Within PBEsol, a neutral H_i center in Cd2Zn3Te5 [Cm, monoclinic] (simulation box of 30 atoms) is found to have a calculated highest occupied to lowest unoccupied eigenvalue gap of 0.166 eV.
Within r2SCAN, a Zr_Cu center (site 1 of 2) in kesterite-type copper zinc tin sulfide (1 out of 8) is found to have a calculated highest occupied to lowest unoccupied eigenvalue gap of 0.000 eV.
An Al_Sn center (next to 4 S and 2 Se) in Hf2Sn2S7Se [Pm, monoclinic] (1 out of 4) was studied in SOGGA11, where its calculated highest occupied to lowest unoccupied eigenvalue gap equals 0.000 eV.
Within HSE06, a Ta_Cd center in Cu2CdSnTe4 [I-42m, tetragonal] (1 out of 4) is found to have a calculated highest occupied to lowest unoccupied eigenvalue gap of 0.000 eV.
Within rev-vdW-DF2, Ga2TeSe [P-6m2] is found to have a calculated highest occupied to lowest unoccupied eigenvalue gap of 0.000 eV.
A Ge_As center in Hg3As2Cl2 [P-1, triclinic] (1 out of 10) was studied in rVV10, where its calculated highest occupied to lowest unoccupied eigenvalue gap equals 0.000 eV.
In2Al3As2Sb3 [Cm] was studied in PBEsol+D3(BJ), where its calculated highest occupied to lowest unoccupied eigenvalue gap equals 0.200 eV.
Within CAM-B3LYP, a neutral Au_Na center (6-fold site) in Na2AuSn3 [P63/mmc, hexagonal] (simulation box of 24 atoms) is found to have a calculated highest occupied to lowest unoccupied eigenvalue gap of 0.141 eV.
A neutral Se_S center (site 3 of 4) in W3MoS4Se2Te2 [P3m1, trigonal] (simulation box of 48 atoms) was studied in PBEsol, where its calculated highest occupied to lowest unoccupied eigenvalue gap equals 0.000 eV.
Within HISS, a Ti_Al center (site 2 of 2) in CaAl2O4 (monocalcium aluminate) [P21/m, monoclinic] (1 out of 16) is found to have a calculated highest occupied to lowest unoccupied eigenvalue gap of 4.319 eV, a total magnetization of the cell of 1 Bohr magnetons and a highest spin moment of any atom of 0.738 Bohr magnetons.
An Al_Zn center in La2Zn2AsSbO2 [P4mm, tetragonal] (1 out of 8) was studied in optB88-vdW, where its calculated highest occupied to lowest unoccupied eigenvalue gap equals 0.000 eV.
Ga4Al3N5P2 [Cm, monoclinic] was studied in r2SCAN+D3(BJ), where its calculated highest occupied to lowest unoccupied eigenvalue gap equals 0.000 eV.